With HSE06, we obtain for Ba6Mo3WO18 (R3) a formation energy of -2.65 eV per atom.
Calculations on Ni2AuCu8(001) (C2/m) (slab thickness = 16.5 Å) with r2SCAN+rVV10 yield a density of states within about 0.2 eV of the Fermi level of 0.449 states/eV per atom.
Calculations on a (0001) film of Ti3Mo2 (about 9 Å thick ({111} on the underlying cubic axes), with V for the outermost Ti) with MS0 (remark: doubtful) yield a work function of 4.26 eV.
Calculations on Ag4MoWO8 (F-43m) with r2SCAN yield a volume of 14.5 Å³ per atom.
Calculations on Pt2CuGa(100) (I4/mmm) (slab thickness = 6.0 Å) with MS-PBEl yield a calculated band gap of 0.00 eV.
With r2SCAN, we obtain for V substituting for Mo in Zn3MoN4 (Pmn21) (1 in 4) a lattice constant a of 6.467 Å, a lattice constant b of 5.598 Å, a lattice constant c of 5.285 Å, a mean distance from the doped site to its 4 nearest neighbours of 1.816 Å and a change in volume per atom of -1.153 %.
Calculations on the (100) surface of CaNiCN (P4/nmm) (6.8 Å film) with HSE06 (remark: doubtful: it includes the strain energy of another functional's geometry) yield a surface energy of 1.37 J/m².
With HLE17, we obtain for a 2D slab of chromium sulfide chloride (P3m1) (2-layer-thick film) (remark: doubtful) an ionization potential of 8.07 eV.
Calculations on As4O2Se3S (Cm) with r2SCAN+rVV10 yield a mean electron effective mass of 0.40 electron masses.
Calculations on La5YAg4(110) (P4/mmm) (slab thickness = 10.6 Å) with r2SCAN yield a work function of 2.81 eV.
Calculations on the (110) surface of TiTaNiAu (P4mm) (6.7 Å film) with r2SCAN yield a surface energy of 2.09 J/m².
With PBEsol, we obtain for the (11-20) surface of InCrO2 (R-3m) (4.5 Å film) a density of states within about 0.2 eV of the Fermi level of 0.578 states/eV per atom, a spin polarisation near the Fermi level of 63.36 % and a largest spin moment on one atom of 2.313 μB.
With PET-OMat-S (machine-learned potential), we obtain for MgCdZnTe3 (C2) a bulk modulus of 37 GPa.
With r2SCAN+D3(BJ)-ATM, we obtain for the point defect Ti_Al (next to 1 As and 3 Sb) in Al4PAsSb2 (P3m1) (1 of 36 replaced) (remark: doubtful: the run may have ended in a false, metastable or unconverged electronic or spin state) a calculated widest gap near the Fermi level of 0.416 eV and a calculated gap between filled and empty levels of 0.000 eV.
With r2SCAN, we obtain for the point defect Se_B in Pt3B (P6_322) (1 of 6 replaced) a density of states within about 0.4 eV of the Fermi level of 0.483 states/eV per atom.
With PET-MAD-S 1.6 (machine-learned potential), we obtain for MgSc3In(001) (Cmcm) (slab thickness = 9.3 Å) a surface energy of 1.18 J/m².
Calculations on Ti2Te3 (C2/m) with PBEsol yield a density of states within about 0.2 eV of the Fermi level of 0.782 states/eV per atom.
With r2SCAN, we obtain for Pt8Cu3AgGa4 (Immm) a volume of 14.3 Å³ per atom.
Calculations on BeCu2Br4 (I-42m) with PBEsol yield a volume of 22.9 Å³ per atom.
With PBEsol, we obtain for Ag4CuAuV2Te8 (I-4m2) a hole mass (harmonic mean over directions) of 0.385 m_e, a median energy of the optical transitions of 2.568 eV and an energy of mixing from Ag2CuVTe4 and Ag2AuVTe4 in the P-42m structure of 1.429 meV/atom.
With LDA, we obtain for Ru2CoNi(11-20) (P-6m2) (slab thickness = 7.8 Å) a density of states within about 0.2 eV of the Fermi level of 1.639 states/eV per atom, a spin polarisation near the Fermi level of 2.34 % and a largest spin moment on one atom of 1.462 μB.
Calculations on the point defect Va_Na^{0} in NaCrSe2 (P-3m1) (calculated in a cell of 36 atoms) with r2SCAN+rVV10 (remark: doubtful: the moment doesn't fit the electron count, so bands are partly filled on this k-mesh) yield a calculated widest gap near the Fermi level of 1.034 eV and a calculated gap between filled and empty levels of 0.000 eV.
With r2SCAN, we obtain for YTi2Rh2 (I4/mmm) a density of states within about 0.2 eV of the Fermi level of 0.969 states/eV per atom.
Calculations on the point defect Cs_Ba in Ba2Nb5O9 (P4/mmm) (1 of 4 replaced) with r2SCAN yield a lattice constant a of 4.175 Å, a lattice constant c of 12.34 Å, a mean distance from the doped site to its 12 nearest neighbours of 2.973 Å and a change in volume per atom of 0.540 %.
With PBEsol, we obtain for Ba2Sr6Ca(110) (C2/m) (slab thickness = 10.8 Å) a surface energy of 0.45 J/m².
Calculations on ZrAgIn2 (P4/mmm) with LDA yield a density of states within about 0.4 eV of the Fermi level of 0.404 states/eV per atom.
With mBEEF, we obtain for a (110)-oriented slab of ThIrBi (~7 Å thick, outermost Th replaced by Y) a density of states within about 0.2 eV of the Fermi level of 0.862 states/eV per atom.
Calculations on MgZnO2(100) (P-4m2) (slab thickness = 14.6 Å) with LDA (remark: doubtful: it includes the strain energy of another functional's geometry) yield a surface energy of 1.41 J/m².
With sX-LDA, we obtain for the (001) surface of MgTiO3 (P-1) (10.1 Å film) a calculated band gap of 5.18 eV. When bulk MgTiO3 (geikielite, R-3) is measured, the band gap is 3.7 eV.
With HSE06, we obtain for Pt3Ag(11-20) (R-3m) (slab thickness = 6.9 Å) a calculated band gap of 0.00 eV.
Calculations on the point defect Va_Rh^{0} (site 3 of 3) in Sr8Rh5 (Pm-3m) (26-atom supercell, Sr-rich conditions) with mBEEF (remark: doubtful: it includes the strain energy of another functional's geometry) yield a formation energy of 0.12 eV.
With PBEsol, we obtain for Fe2Co5 (C2/m) a density of states within about 0.4 eV of the Fermi level of 1.327 states/eV per atom, a spin polarisation near the Fermi level of -25.07 % and a largest spin moment on one atom of 1.805 μB.